At the r²SCAN+rVV10 on rescaled r²SCAN geometries level, the bound I–vacancy pair, with the vacancy on the Si site, in orthorhombic titanium disilicide in Fddd, no. 70 (I next to 5 Ti and 9 Si) (remark: not checked against measurements; the small cell strains the interstitial, raising its energy) shows an interstitial I–vacancy binding energy without zero-point correction (positive = attractive) of 4.81 eV and an I–vacancy binding energy (relative to interstitial I, positive for attraction, with r2SCAN ZPE correction) of 4.81 eV.

At the PBEsol on rescaled r²SCAN geometries level, the bound I–vacancy pair, with the vacancy on the Ni site, in orthorhombic nickel monosilicide in Pnma, no. 62 (I next to 5 Ni and 4 Si, one Si atom moved from its own site to a site of Ni) (remark: not checked against measurements; the lowest interstitial has a host atom off its site, which may take a high barrier to reach; the small cell strains the interstitial, raising its energy) shows an interstitial I–vacancy binding energy without zero-point correction (positive = attractive) of 2.20 eV and an I–vacancy binding energy (relative to interstitial I, positive for attraction, with r2SCAN ZPE correction) of 2.20 eV.